Computed values

With HSE06 on r2SCAN geometries, we obtain for an In atom (with a share of the trapped electrons; neighbours O at 2.18, 2.19 and 2.29 Å; H at 1.86 Å; nearest metal Ga at 2.76 Å; 1.4 Å from the defect) at an O vacancy with one H 2.5 Å away (charge -1; as H on metal; the missing O was bonded to 2 In and 1 Ga; the metals nearest to the vacant site are In at 1.4 Å, Ga at 1.6 Å, In at 2.2 Å, In at 3.2 Å and In at 3.5 Å) in In-Ga-Zn oxide (amorphous, 10:1:1 metal atomic ratio) (remark: such values missed their lab check, which had only other elements; a learned potential made the glass; metals trap two of the electrons, and in HSE06 such forms are almost never as stable as charge +1) a QCC C_Q for In-115 of 204 MHz and an electric field gradient asymmetry parameter of 0.28.
Calculations on an In atom (bonded to 4 O; to 5 O without the defect; 2.76 Å from the defect) at an O vacancy (charge +2; the missing O was bonded to 1 In and 3 Zn; nearest metals Zn at 2.0 Å, Zn at 2.1 Å, Zn at 2.5 Å, In at 2.8 Å and In at 2.9 Å) in amorphous indium zinc oxide with an atomic In:Zn ratio of 1:2 with r²SCAN (remark: such values missed their lab check, which had only other elements; a learned potential made the glass; includes a lasting rearrangement of the glass) yield a QCC C_Q for In-115 of 209 MHz and an electric field gradient asymmetry parameter of 0.46.
Calculations on an In atom (bonded to 5 O at 2.05 to 2.27 Å) in amorphous indium zinc oxide with an atomic In:Zn ratio of 2:1 (pristine structure from quench run 3) with LAK on r2SCAN geometries (remark: such values missed their lab check, which had only other elements; a learned potential made the glass) yield a QCC C_Q for In-115 of -209 MHz.
With r²SCAN, we obtain for an In atom (bonded to 5 O; 3.64 Å from the defect) at an O vacancy (charge +2; the missing O was bonded to 1 In and 2 Ga; nearest metals Ga at 1.9 Å, Ga at 2.1 Å, In at 2.4 Å, In at 3.4 Å and In at 3.6 Å) in amorphous indium gallium oxide with an atomic In:Ga ratio of 1:1 (remark: such values missed their lab check, which had only other elements; a learned potential made the glass) a QCC C_Q for In-115 of 149 MHz and an electric field gradient asymmetry parameter of 0.27.